{"formula": "hexagonal ruthenium (Ru)", "sg": "P6₃/mmc", "case": "I atom adsorption on the (0001) surface, unreconstructed vicinal (011̄9) surface with alternating A and B steps, mean terrace width 10.5 Å, I in an hcp site at the close-packed B step (triangular microfacet), bound to 1 step-edge and 2 terrace Ru atoms, one I per 8.1 Å of step length", "xc": "DFT-PBEsol", "remark": "not checked against measurements; on a coarse k-mesh; may be a saddle", "site energy referenced to the most favourable position at the step [eV]": 0.27}
{"formula": "cubic nickel monoaluminide (NiAl)", "sg": "Pm3̄m", "case": "H atom adsorption on the (110) surface, H at the step of the unreconstructed (5 4 1̄) vicinal (step line [11̄1], 10.5 Å terraces, 9.9 Å of step per H), neighbours 1 edge Ni and 1 edge Al", "xc": "DFT-PBEsol", "remark": "not checked against measurements; on a coarse k-mesh; may be a saddle", "site energy referenced to the most favourable position at the step [eV]": 0.14}